formula, symmetry, case, theory, remark, "average Al–Si bond length (4 bonds of the defect Al, 64-site supercell) [Å]"
diamond cubic Si, Fd-3m, "Al on Si's site next to interstitial Co, charge 0, C3v symmetry", PBEsol at r2SCAN's lattice, further local modes may be missing, 2.443